DFT results

Q: What does r²SCAN+rVV10 give for NH3 adsorbate on a fluorinated α-Al2O3(0001) slab, 15.3 bridging F atoms/nm² (coverage 0.73 per nm², intact)?
A: The minimum nonbonded N(ads)···Al(surf) distance is 3.16 angstrom and the largest Δd(N-H) on adsorption is 0.000 angstrom.